Computed values

| Crystal | Space group | Method | Remark | Calculated band gap [eV] |
|---|---|---|---|---|
| CaCd2AsP | P3m1 | HSEsol | - | 1.23 |
| Rb2AgF | R-3m | HSE06 | - | 0.65 |
| RbK2As7 | P-1 | r2SCAN+rVV10 | - | 1.61 |
| BaAlSiH | P-3m1 | r2SCAN | - | 0.10 |
| Li4Si3O8 | I-4 | DD-r2SCANH | - | 9.32 |
| Cu3Au-type Ni3Pt | - | PBE | - | 0.00 |
| PrTaO4 | C2/c | PBE | 4f levels left out | 4.13 |
| LiMo2O4 | P2/m | r2SCAN+U | - | 1.27 |